DFT results

DFT-r2SCAN gives the S–Be complex (S$_\text{N}$–Be$_\text{Ga}$) in gallium mononitride (charge 0, Cs symmetry, local vibrational mode: the 3rd highest of 5, mostly of atoms other than the defect's Be, in a phonon gap) (remark: its lab check passed, but had no case like this) an ω$_{harm}$ of 408 cm^-1 and an ω$_{harm}$ (³²S → ³⁴S, one atom 2.14 Å from the defect Be) of 400 cm^-1. PBEsol ΔSCF on r2SCAN geometries gives Li on Ga's site next to Zr on Ga's site in beta-Ga2O3 (C2/m) (charge -1, on the Ga site with 6 O at 1.94 to 2.07 Å, atom: Zr with 6 O at 1.94 to 2.28 Å, part of the defect) (remark: such values missed their lab check, which had only other elements) a ΔE$_B$(Zr 3d) relative to Zr_Ga (q = +1) of -1.06 eV. r2SCAN on r2SCAN+rVV10 geometries gives an O atom (bonded to H and C; donating an H bond to O) of intact adsorbed acetylacetone (enol) on bare diamond(100), with symmetric dimers (2×1) (coverage 0.99 per nm²) (remark: at best metastable, as a reacted form is lower) an O Bader charge (ground state) of -1.23 e, a Bader charge of O with the core hole (hole charge included) of -0.92 e and an adsorbate's uptake of Bader electrons in response to core ionisation (overstates the charge transfer) of 0.40. DFT-r2SCAN predicts that a Zn atom (bonded to 4 O; 2.50 Å from the defect) at two interstitial H from a split H2 (charge 0; as one H on metal and a hydroxyl; the metals nearest to either H are In at 1.9 Å, Zn at 2.4 Å, Zn at 2.4 Å, Zn at 2.5 Å and Zn at 2.5 Å) in non-crystalline In–Ga–Zn oxide with [In]:[Ga]:[Zn] = 2:1:2 (remark: such values missed their lab check; a learned potential made the glass) has a ⁶⁷Zn NQCC (C_Q) of -24.6 MHz and a quadrupolar asymmetry parameter η$_Q$ of 0.54. DFT-PBEsol predicts that an isolated Re adatom on Ag(111) (remark: the same calculation in r2SCAN+rVV10 missed its lab check on metal adatoms) has an E$_b$ of the adatom relative to the free atom (negative = bound) of -2.474 eV. RPBE on r2SCAN geometries gives an extra Y atom in amorphous TaB2 (relaxed from the largest voids, mean over sites) (remark: not checked against measurements; a learned potential made the glass) a solution energy with bulk yttrium as the reference state of 0.82 eV. RPBE//rev-vdW-DF2 gives the reaction CH3CH2I* → CH3CHI* + H* on Mo(110) precovered with 8.9 Cl per nm² (1.12 nm² cell) (remark: the layer rearranges into a higher form than its reference, and a lower one may exist) a reverse E$_a$ relative to isolated adsorbed products of 0.31 eV and an E$_{TS}$ relative to the gas-phase reactant of 3.23 eV. r2SCAN with a full core hole predicts that an O atom (neighbours Zn at 1.83 Å (which has 3 O), Zn at 1.89 Å (5 O), Zn at 1.94 Å (4 O); 3.22 Å from the defect) at an O vacancy (charge +2; the missing O was bonded to 4 Zn; nearest metals Zn at 2.3 Å, Zn at 2.7 Å, Zn at 2.8 Å, Zn at 3.4 Å and Zn at 3.7 Å) in amorphous Ga-Zn oxide (Ga:Zn = 1:5) (1 eV broadening, energy scale calibrated to ZnO's measured peak) (remark: not checked against measurements; a learned potential made the glass) has an O K-edge XANES peak height (absolute cross section, peak 1 of 3) of 0.89 Mb, a σ$_{peak}$ (O K-edge, 2nd of 3 peaks) of 0.55 Mb and an oxygen K-edge X-ray absorption cross section at peak 3 of 3 of 0.43 Mb. HSE06 on r2SCAN geometries gives an O atom (bonded to 1 Ga and 2 Zn; to 2 Ga and 2 Zn without the defect; 2.79 Å from the defect) at interstitial H (charge -1; as a hydroxyl; nearest metals Ga at 2.3 Å, Ga at 2.5 Å, Ga at 2.5 Å, Ga at 2.9 Å and In at 3.3 Å) in non-crystalline In–Ga–Zn oxide with [In]:[Ga]:[Zn] = 1:4:1 (remark: such values missed their lab check; a learned potential made the glass; metals trap two of the electrons, and in HSE06 such forms are almost never as stable as charge +1; includes a lasting rearrangement of the glass) an oxygen-17 quadrupolar coupling C_Q of 4.98 MHz. r2SCAN+rVV10 gives an F atom (bonded to Hf of the surface; F-surface Hf 1.97 Å) of reacted NF3 (split into NO (with O from the slab, on O) and 3 × F (on Hf)) on hydroxylated m-HfO$_2$(001) at a bridging OH coverage of 7.6 nm⁻² (surface concentration Γ = 0.95 nm⁻²) (remark: other products may be lower) a vertical distance above the highest heavy atom of the adsorbate-free surface of 0.7 Å. r2SCAN with half a core hole predicts that an O atom (neighbours Ga at 1.77 Å (which has 3 O), Zn at 1.98 Å (4 O), Zn at 2.04 Å (4 O); 3.35 Å from the defect) at an O vacancy (charge +2; the missing O was bonded to 1 Ga and 2 Zn; nearest metals Zn at 1.7 Å, Ga at 2.6 Å, Zn at 3.1 Å, Zn at 3.2 Å and Ga at 3.3 Å) in amorphous oxide of Ga and Zn in the atomic ratio 1:2 (1 eV line broadening, absolute energy scale set by the measured peak of ZnO) (remark: not checked against measurements; a learned potential made the glass) has an O K-edge XANES peak height (absolute cross section, peak 1 of 4) of 0.89 Mb, a σ$_{peak}$ (O K-edge, 2nd of 4 peaks) of 1.13 Mb, an oxygen K-edge X-ray absorption cross section at peak 3 of 4 of 0.53 Mb and a cross section at the 4th of 4 maxima in the O K-edge XANES of 0.47 Mb. r2SCAN+rVV10 gives polar orthorhombic (Pca21) ZrO2 with Sr on 6.25% of the cation sites and Ta on 12.5% of the cation sites (stress-free, one quasi-random Zr26Ta4Sr2O64 cell, lowest unconstrained path found for polarization reversal in 32 formula units) (remark: not checked against measurements; its saddle is one of uniform reversal) a polarization switching barrier of 15.9 meV per formula unit. r2SCAN on HSE06 geometries predicts that Ru substituting for Si in 4H-carborundum (4H polytype, charge -1, spin 1/2, on the hexagonal site of Si, about Cs symmetry, nucleus: Si with 4 C at 1.85 to 1.90 Å, 3.09 Å from the atom with the most spin, mean of 2 alike) has a N↑ − N↓ in the atom's Voronoi cell of 0.036 electrons. HSE06 ΔSCF on r2SCAN+rVV10 geometries predicts that a C atom (bonded to 2 H, C and Al; one of 3 alike) of intact adsorbed Al(iBu)3 on surface-hydroxylated (0001) α-Al$_2$O$_3$ (areal density of bridging OH = 15.3 nm⁻²) (surface concentration Γ = 0.73 nm⁻²) (remark: not checked against measurements) has a core-level C 1s binding-energy shift (relative to C bonded to 2 H, C and Al in gaseous Al(iBu)3) of -1.66 eV. DFT-r2SCAN gives an O atom (bonded to 3 Ga; 2.88 Å from the defect) at an O vacancy holding one H (charge -1; as H on metal; the missing O was bonded to 1 In and 2 Ga; nearest metals Ga at 1.7 Å, Ga at 2.1 Å, Ga at 2.5 Å, In at 3.2 Å and In at 3.4 Å) in non-crystalline In–Ga–Zn oxide with [In]:[Ga]:[Zn] = 1:2:1 (remark: not checked against measurements; a learned potential made the glass; metals trap two of the electrons, and in HSE06 such forms are almost never as stable as charge +1; includes a lasting rearrangement of the glass; without the cell's charged background, about 0.2 eV higher per unit of positive charge; with the core hole its sign may differ) an initial-state oxygen 1s core-electron binding energy minus its mean value in the film without defects of -0.02 eV and an initial-state ΔBE(O 1s) vs. the same atom without the defect of 0.03 eV. r2SCAN+rVV10 predicts that a shorted capacitor of polar (Pca21) Hf0.5Zr0.5O2 (001) between Ti-ended TiN(111) electrodes (8 cation planes thick, ordered alloy, rock-salt TiN strained to fit the film, abrupt single-domain model, polarization counted from cubic fluorite, with W in place of the metal of the electrode's first plane at its top interface, polarized away from the top interface) (remark: not checked against measurements; the film became distorted at an interface) has an out-of-plane polarization change ΔP$_z$ from cubic fluorite to the film-center structure at zero field of 45.5 μC cm⁻², an electric flux density at the center of the film of 43.0 μC cm⁻², a through-thickness strain in the middle of the film relative to bulk strained to the same in-plane lattice of 0.3 % and an avg. out-of-plane polar cation–anion offset (bulk) of 0.29 Å.